Relaxed structures from a DFT study of these cases:
- the reaction Zr* + F* + CH3COOH(g) → Zr(CH3COO)* + HF(g) at a top Zr atom (originally bonded to 6 F; already out on the surface, 6.4 Å from its lattice site) on fluorinated monoclinic ZrO2(-111), with 18.0 F per nm²
- the reaction Zr(CH3COO)* + 3 F* → Zr vacancy + ZrF3(CH3COO)(g) at a top Zr atom (originally bonded to 6 F; already out on the surface, 6.4 Å from its lattice site) on fluorinated monoclinic ZrO2(-111), with 18.0 F per nm²
- the reaction Zr* + 4 F* → Zr vacancy + ZrF4(g) at a top Zr atom (originally bonded to 6 F; already out on the surface, 6.4 Å from its lattice site) on fluorinated monoclinic ZrO2(-111), with 18.0 F per nm²
- the reaction Zr* + 4 F* + CH3COOH(g) → Zr vacancy + ZrF3(CH3COO)(g) + HF(g) at a top Zr atom (originally bonded to 6 F; already out on the surface, 6.4 Å from its lattice site) on fluorinated monoclinic ZrO2(-111), with 18.0 F per nm²
- a top Zr atom (originally bonded to 6 F; already out on the surface, 6.4 Å from its lattice site) carrying 1 CH3COO (the surface has 1 F fewer) on fluorinated monoclinic ZrO2(-111), with 18.0 F per nm²

They can include metastable forms and reference structures, such as a clean host or a free molecule. Learned potentials proposed many of the starting structures, and made any amorphous part.

A slab (C2F47H3O50Zr36), relaxed in r2SCAN+rVV10 with the first 48 atoms held:
138
Lattice="11.9703 0 0 -4.9808 11.1149 0 0 0 30" pbc="T T F"
F 9.416 1.998 6.005
F 3.769 5.708 6.004
F -1.879 9.416 6
F 6.556 1.361 6.582
F 0.907 5.067 6.582
F 7.224 8.771 6.582
F 2.499 2.951 6.812
F 8.819 6.657 6.812
F 3.168 10.36 6.813
F -0.054 2.424 6.918
F 6.268 6.127 6.92
F 0.618 9.832 6.919
F 1.662 0.015 7.116
F 7.983 3.722 7.116
F 2.332 7.427 7.116
F 10.669 0.321 7.457
F 5.018 4.027 7.457
F -0.633 7.733 7.457
Zr 9.733 2.516 7.792
Zr 4.082 6.221 7.793
Zr -1.568 9.925 7.79
O 4.276 0.652 7.855
O -1.375 4.358 7.854
O 4.945 8.062 7.856
Zr 6.382 0.217 8.083
Zr 0.73 3.923 8.081
Zr 7.05 7.628 8.082
Zr 3.832 2.529 8.253
Zr -1.818 6.235 8.253
Zr 4.502 9.94 8.254
F 8.421 0.907 8.529
F 2.77 4.612 8.528
F -2.88 8.319 8.529
Zr 0.496 0.382 8.725
Zr 6.815 4.087 8.724
Zr 1.165 7.793 8.724
F 1.828 2.098 8.913
F 8.149 5.802 8.914
F 2.499 9.507 8.915
O 5.924 2.207 8.965
O 0.273 5.912 8.964
O 6.593 9.617 8.966
O -0.662 2.122 9.224
O 5.658 5.827 9.225
O 0.008 9.533 9.225
O 8.57 3.279 9.473
O 2.92 6.984 9.473
O -2.73 10.69 9.473
O 3.843 2.98 10.204
O -1.807 6.648 10.2
O 4.53 10.407 10.197
O 6.66 0.26 10.546
O 1.007 3.917 10.526
O 7.35 7.631 10.551
O 0.232 0.303 10.819
O 6.554 4.009 10.828
O 0.892 7.714 10.838
Zr -0.062 5.725 11.136
Zr 6.194 9.425 11.131
Zr 5.534 2.049 11.162
O 4.928 7.853 11.209
O 4.246 0.454 11.27
Zr -0.273 2.354 11.287
O -1.388 4.154 11.331
Zr 6.05 6.065 11.395
Zr 0.395 9.775 11.358
Zr 8.611 3.562 11.484
Zr -2.671 10.975 11.493
O 9.754 1.747 11.621
O 4.116 5.434 11.647
Zr 2.966 7.256 11.554
O -1.584 9.146 11.601
Zr 8.43 0.169 11.767
Zr 2.789 3.879 11.82
Zr -2.871 7.542 11.764
O 2.447 9.349 12.025
O 1.76 1.889 12.097
O 8.111 5.565 12.141
O 1.704 5.682 12.302
O -3.974 9.402 12.343
O 7.356 2.006 12.36
O 4.418 2.841 12.697
O -1.167 6.63 12.657
O 5.157 10.268 12.697
F -0.215 2.653 13.378
O 0.483 10.12 13.429
O 6.12 6.538 13.456
F 8.974 3.704 13.627
O 3.48 7.661 13.571
O -2.271 11.095 13.654
O 8.119 0.076 13.929
O -3.234 7.47 13.926
O 2.372 3.716 13.99
F 0.878 7.564 13.97
O 6.442 3.868 14.091
O 0.205 0.164 14.156
Zr 1.515 1.724 14.203
Zr 2.256 9.242 14.164
F -0.008 5.093 14.318
Zr 7.713 5.447 14.307
Zr -3.515 9.513 14.425
F 5.658 1.383 14.565
Zr 7.719 2.15 14.646
Zr -1.156 6.972 14.618
Zr 5.251 10.965 14.649
Zr 4.528 3.472 14.703
F 6.476 8.921 14.947
O 4.009 5.397 15.01
Zr 1.861 5.634 14.979
O -1.509 8.933 15.033
Zr 4.886 7.217 15.108
Zr -0.649 10.791 15.138
O 9.717 1.714 15.153
F 3.322 1.741 15.33
F -2.457 5.671 15.446
F 4.072 9.378 15.407
F 2.621 7.405 15.809
F 1.146 9.753 15.802
F 0.515 2.248 15.921
F 8.054 3.734 15.898
F 6.743 6.266 15.863
F -3.008 10.702 16.003
F 0.187 6.665 16.124
O 7.308 1.191 16.479
F 5.194 3.189 16.489
F 1.862 4.589 16.543
F 10.875 0.002 16.615
F 4.454 0.054 16.995
F 4.955 7.544 16.983
Zr 10.707 2.162 17.094
F -1.238 4.05 17.173
C 7.677 1.389 17.678
O 8.849 1.784 17.956
F -0.279 1.689 18.637
H 5.868 1.835 18.621
H 6.286 0.146 18.655
C 6.704 1.147 18.767
H 7.162 1.285 19.74

A slab (C2F47H3O50Zr36), relaxed in r2SCAN+rVV10 with the first 48 atoms held:
138
Lattice="11.9703 0 0 -4.9808 11.1149 0 0 0 30" pbc="T T F"
F 9.416 1.998 6.005
F 3.769 5.708 6.004
F -1.879 9.416 6
F 6.556 1.361 6.582
F 0.907 5.067 6.582
F 7.224 8.771 6.582
F 2.499 2.951 6.812
F 8.819 6.657 6.812
F 3.168 10.36 6.813
F -0.054 2.424 6.918
F 6.268 6.127 6.92
F 0.618 9.832 6.919
F 1.662 0.015 7.116
F 7.983 3.722 7.116
F 2.332 7.427 7.116
F 10.669 0.321 7.457
F 5.018 4.027 7.457
F -0.633 7.733 7.457
Zr 9.733 2.516 7.792
Zr 4.082 6.221 7.793
Zr -1.568 9.925 7.79
O 4.276 0.652 7.855
O -1.375 4.358 7.854
O 4.945 8.062 7.856
Zr 6.382 0.217 8.083
Zr 0.73 3.923 8.081
Zr 7.05 7.628 8.082
Zr 3.832 2.529 8.253
Zr -1.818 6.235 8.253
Zr 4.502 9.94 8.254
F 8.421 0.907 8.529
F 2.77 4.612 8.528
F -2.88 8.319 8.529
Zr 0.496 0.382 8.725
Zr 6.815 4.087 8.724
Zr 1.165 7.793 8.724
F 1.828 2.098 8.913
F 8.149 5.802 8.914
F 2.499 9.507 8.915
O 5.924 2.207 8.965
O 0.273 5.912 8.964
O 6.593 9.617 8.966
O -0.662 2.122 9.224
O 5.658 5.827 9.225
O 0.008 9.533 9.225
O 8.57 3.279 9.473
O 2.92 6.984 9.473
O -2.73 10.69 9.473
O 3.832 2.963 10.22
O -1.798 6.651 10.201
O 4.528 10.405 10.196
O 6.641 0.25 10.507
O 1.014 3.917 10.542
O 7.341 7.659 10.527
O 0.227 0.293 10.834
O 6.548 4.004 10.833
O 0.891 7.709 10.837
Zr 5.528 2.041 11.136
Zr -0.068 5.718 11.145
O 4.912 7.867 11.213
Zr 6.205 9.434 11.152
O 4.237 0.47 11.329
Zr -0.253 2.346 11.297
Zr 6.025 6.074 11.304
Zr 0.382 9.794 11.341
O -1.372 4.144 11.359
Zr 8.631 3.543 11.525
Zr 2.943 7.235 11.517
O 9.745 1.732 11.607
O 4.081 5.439 11.57
O -1.576 9.152 11.574
Zr -2.694 10.972 11.552
Zr 8.444 0.154 11.754
Zr -2.862 7.583 11.751
Zr 2.786 3.865 11.86
O 8.104 5.611 12.025
O 2.417 9.363 12.023
O 1.77 1.883 12.112
O 7.302 1.957 12.318
O 1.697 5.672 12.325
O -3.976 9.379 12.384
O -1.165 6.637 12.675
O 5.137 10.278 12.704
O 4.517 2.936 12.758
F -0.26 2.505 13.394
O 6.051 6.417 13.38
O 0.45 10.128 13.446
O 3.431 7.662 13.528
O 8.802 3.7 13.644
O -2.289 11.036 13.708
O -3.236 7.414 13.91
O 8.109 0.082 13.977
O 2.365 3.669 14.008
Zr 7.792 5.434 14.082
F 0.875 7.527 14.07
Zr 2.197 9.267 14.135
O 0.222 0.036 14.307
Zr 1.472 1.682 14.324
F -0.032 5.027 14.297
Zr 7.749 2.161 14.501
O 6.479 3.858 14.481
F 6.31 8.778 14.593
Zr -3.549 9.424 14.61
F 5.689 1.387 14.727
Zr -1.176 6.896 14.651
Zr 5.274 10.863 14.732
Zr 4.527 3.421 14.763
O 4.001 5.354 14.862
Zr 4.817 7.173 14.884
F 9.786 1.692 15.008
Zr 1.832 5.532 15.006
O -1.487 8.844 15.076
Zr -0.685 10.744 15.193
F 3.369 1.75 15.377
F 3.988 9.268 15.362
F 9.438 5.562 15.455
F 6.782 6.192 15.775
F 1.151 9.725 15.818
F 0.68 2.284 15.938
F 2.71 7.233 15.853
F -2.794 10.732 16.057
F 0.169 6.506 16.164
F 7.628 2.215 16.42
F 7.932 8.397 16.498
F 2.034 4.551 16.6
F 5.794 10.585 16.56
O 5.062 3.696 16.821
F 5.183 7.59 16.9
F 4.604 0.173 16.999
Zr 7.023 6.99 17.806
C 5.654 3.979 17.891
O 6.095 5.159 18.139
F 8.758 6.269 18.063
H 5.379 2.003 18.636
C 5.85 2.936 18.931
H 6.924 2.785 19.058
F 6.671 7.949 19.388
H 5.458 3.297 19.883

A slab (C2F47H3O50Zr36), relaxed in r2SCAN+rVV10 with the first 48 atoms held:
138
Lattice="11.9703 0 0 -4.9808 11.1149 0 0 0 30" pbc="T T F"
F 9.416 1.998 6.005
F 3.769 5.708 6.004
F -1.879 9.416 6
F 6.556 1.361 6.582
F 0.907 5.067 6.582
F 7.224 8.771 6.582
F 2.499 2.951 6.812
F 8.819 6.657 6.812
F 3.168 10.36 6.813
F -0.054 2.424 6.918
F 6.268 6.127 6.92
F 0.618 9.832 6.919
F 1.662 0.015 7.116
F 7.983 3.722 7.116
F 2.332 7.427 7.116
F 10.669 0.321 7.457
F 5.018 4.027 7.457
F -0.633 7.733 7.457
Zr 9.733 2.516 7.792
Zr 4.082 6.221 7.793
Zr -1.568 9.925 7.79
O 4.276 0.652 7.855
O -1.375 4.358 7.854
O 4.945 8.062 7.856
Zr 6.382 0.217 8.083
Zr 0.73 3.923 8.081
Zr 7.05 7.628 8.082
Zr 3.832 2.529 8.253
Zr -1.818 6.235 8.253
Zr 4.502 9.94 8.254
F 8.421 0.907 8.529
F 2.77 4.612 8.528
F -2.88 8.319 8.529
Zr 0.496 0.382 8.725
Zr 6.815 4.087 8.724
Zr 1.165 7.793 8.724
F 1.828 2.098 8.913
F 8.149 5.802 8.914
F 2.499 9.507 8.915
O 5.924 2.207 8.965
O 0.273 5.912 8.964
O 6.593 9.617 8.966
O -0.662 2.122 9.224
O 5.658 5.827 9.225
O 0.008 9.533 9.225
O 8.57 3.279 9.473
O 2.92 6.984 9.473
O -2.73 10.69 9.473
O 3.838 2.952 10.202
O -1.814 6.669 10.199
O 4.53 10.397 10.213
O 6.663 0.233 10.512
O 0.979 3.877 10.496
O 7.346 7.667 10.544
O 0.236 0.301 10.838
O 6.554 3.999 10.832
O 0.88 7.734 10.83
Zr 5.566 2.01 11.087
Zr -0.092 5.715 11.118
Zr 6.206 9.433 11.16
O 4.246 0.467 11.305
Zr -0.283 2.344 11.287
O -1.399 4.143 11.335
Zr 6.031 6.071 11.32
O 4.933 7.864 11.261
Zr 0.39 9.779 11.355
Zr 2.939 7.224 11.534
Zr -2.68 10.962 11.541
O 9.735 1.741 11.626
Zr 8.612 3.565 11.552
O 4.092 5.42 11.554
O -1.569 9.151 11.605
Zr 8.445 0.155 11.789
Zr 2.759 3.903 11.782
Zr -2.87 7.576 11.78
O 2.444 9.334 12.047
O 1.788 1.89 12.132
O 8.072 5.631 12.074
O 1.682 5.667 12.14
O 7.298 1.953 12.344
O -3.972 9.4 12.399
O 4.546 2.929 12.667
O -1.185 6.593 12.679
O 5.147 10.305 12.738
F -0.185 2.676 13.37
O 5.955 6.262 13.426
O 0.489 10.186 13.441
O 3.437 7.52 13.56
O 8.78 3.726 13.67
O -2.278 11.077 13.7
O 2.486 3.751 13.935
O -3.232 7.435 13.929
O 8.128 0.05 13.999
F 0.803 7.642 14.027
Zr 2.224 9.182 14.133
Zr 1.492 1.737 14.23
Zr 7.767 5.469 14.187
O 0.207 0.183 14.255
F 0.131 5.106 14.32
F 6.325 8.731 14.502
Zr 7.831 2.148 14.555
Zr 4.584 3.333 14.565
O 6.496 3.822 14.586
Zr -1.114 6.902 14.643
Zr -3.573 9.46 14.624
F 5.736 1.41 14.787
F 9.915 1.686 14.809
Zr 5.258 10.794 14.751
Zr 4.793 6.98 15.003
O -1.493 8.861 15.073
Zr -0.661 10.719 15.161
F 4.027 9.115 15.302
F 3.393 1.798 15.366
O 4.033 5.125 15.35
Zr 1.818 5.144 15.537
F -2.469 5.586 15.479
F 0.98 2.974 15.766
F 6.712 6.185 15.795
F 1.181 9.682 15.814
F 2.629 7.055 15.864
F -2.787 10.798 16.036
F 0.162 6.433 16.251
F 7.797 2.462 16.44
F 6.54 10.308 16.354
F 8.066 8.417 16.51
O 9.129 0.058 16.646
F 5.222 7.741 16.89
F 4.651 0.171 16.96
F 2.071 4.649 17.327
C 4.061 10.777 17.837
Zr 6.659 8.927 18.002
H 1.986 10.824 18.2
O 4.912 9.994 18.391
C 7.878 0.115 18.648
H 7.796 1.2 18.573
F -4.171 10.114 18.932
F 6.741 7.45 19.188
H 2.982 10.909 19.681
